| Formula | Space group | Case | Method | Average N–Sc bond length over 4 bonds to the defect N [Å] |
|---|---|---|---|---|
| cubic Sc2O3 | Ia-3 | N on O's site, charge -1, C1 symmetry | PBEsol at r2SCAN's lattice | 2.067 |